Simulation summary

According to r2SCAN+rVV10, a single Pd adatom on monolayer 1T-PtSe2 has a d(ad–Se), shortest, most stable site of 2.52 Å, a height above the topmost atom of the clean surface at the most stable adsorption site of 1.39 Å, a net atomic charge from Bader analysis at the most stable site of 0.13 e and a size of the adatom's Hirshfeld spin moment at its lowest-energy binding site of 0.00 Bohr magnetons.